Simulation summary

[hybrid DFT (HSE06)] Tl2SrF4 (I4/mmm): in-plane ⟨mh*⟩ (HSE06) = 2.96 m_e
[hybrid DFT (HSE06)] hafnium molybdate (P-3m1): in-plane ⟨mh*⟩ (HSE06) = 4.43 m_e